Computed values

hydroxylated monoclinic HfO2(-111) surface (2.3 terminal OH/nm², 2.3 bridging OH/nm²), C atom (bonded to H, 2 C and Hf; one of 8 alike) of intact adsorbed Hf(MeCp)2Me(OMe), coverage 0.76 per nm²; PBEsol ΔSCF on r2SCAN+rVV10 geometries (remark: its lab check passed, but had no case like this); core-level C 1s binding energy (from the vacuum level of the adsorbate-free surface, calibrated to one measured line): 289.61 eV
clean Mo(110), C atom (in C12H11Mo; bonded to 2 C, and to 3 Mo of the surface) of reacted Mo(C6H6)2 (split into C12H11Mo (on Mo) and H (on Mo)), coverage 0.89 per nm²; r2SCAN ΔSCF on r2SCAN+rVV10 geometries (remark: its lab check passed, but had no case like this; other products may be lower); core-level C 1s binding energy (from the Fermi level, calibrated to one measured line): 283.53 eV